Calculated properties

unmodified tungsten (110), ordered monolayer of the carboxylic acid C12H25NO2 (R-COOH → RCOO* + ½ H2, R = 11-aminoundecyl), 1-molecule cell, 3.54 molecules/nm² by rev-vdW-DF2 (remark: not checked against measurements; a carboxylate has bent over, and binds through its carbon too) -> reaction energy per molecule (from the uncoated surface and the gas, negative if favourable) -3.22 eV, reaction energy per area (from the uncoated surface and the gas, negative if favourable) -11.4 eV/nm²
bare Rh(111), ordered monolayer of the amine C8H19N (R-NH2 → RNH2*, R = octyl), 4.6 molecules per nm², 2 per cell by optB88-vdW on rev-vdW-DF2 geometries (remark: not checked against measurements) -> reaction energy per molecule (from the uncoated surface and the gas, negative if favourable) -1.86 eV
bare β-Mo2N(001), ordered monolayer of the carboxylic acid C9H18O2 (R-COOH → RCOO* + ½ H2, R = octyl), 1-molecule cell, 5.54 molecules/nm² by r²SCAN+rVV10 on rev-vdW-DF2 geometries (remark: not checked against measurements; r2SCAN+rVV10's magnetism here may be an artefact; the uncoated surface has a lower, rebuilt form) -> reaction energy per molecule (from the uncoated surface and the gas, negative if favourable) -3.24 eV
WO3(001) (monoclinic, clean surface), ordered monolayer of C6H6O (R-OH → RO* + H*, R = phenyl, H* on a surface anion), 2-molecule cell, 3.69 molecules/nm² by rev-vdW-DF2 (remark: not checked against measurements; protons moved, so the layer isn't quite the equation's product) -> reaction energy per molecule (from the uncoated surface and the gas, negative if favourable) -1.29 eV, reaction energy per area (from the uncoated surface and the gas, negative if favourable) -4.7 eV/nm²
adsorbate-free GaN(10-10), ordered monolayer of the thiol C6H5F9S (R-SH → RS* + H*, R = 1H,1H,2H,2H-perfluorohexyl, H* on a surface anion), 2-molecule cell, 2.43 molecules/nm² by rev-vdW-DF2 (remark: not checked against measurements) -> reaction energy per molecule (from the uncoated surface and the gas, negative if favourable) -3.11 eV, reaction energy per area (from the uncoated surface and the gas, negative if favourable) -7.6 eV/nm²
clean rutile TiO2(110) slab, ordered monolayer of the thiol C12H10S (R-SH → RS* + H*, R = biphenyl-4-yl, H* on a surface anion), 2-molecule cell, 3.49 molecules/nm² by rev-vdW-DF2 (remark: not checked against measurements; sensitive to the slab's thickness) -> reaction energy per molecule (from the uncoated surface and the gas, negative if favourable) -1.30 eV, reaction energy per area (from the uncoated surface and the gas, negative if favourable) -4.5 eV/nm²
bare θ-TaN(0001), ending in Ta, ordered monolayer of the thiol C8H18S (R-SH → RS* + ½ H2, R = octyl), 3.84 molecules per nm², 2 per cell by optB88-vdW on rev-vdW-DF2 geometries (remark: not checked against measurements; the uncoated surface has a lower, rebuilt form) -> reaction energy per molecule (from the uncoated surface and the gas, negative if favourable) -3.66 eV
clean rutile GeO2(110) slab, ordered monolayer of the alcohol C18H38O (R-OH → RO* + H*, R = octadecyl, H* on a surface anion), 2-molecule cell, 3.74 molecules/nm² by rev-vdW-DF2 (remark: not checked against measurements; sensitive to the slab's thickness; protons moved, so the layer isn't quite the equation's product) -> reaction energy per molecule (from the uncoated surface and the gas, negative if favourable) -2.90 eV, reaction energy per area (from the uncoated surface and the gas, negative if favourable) -10.8 eV/nm²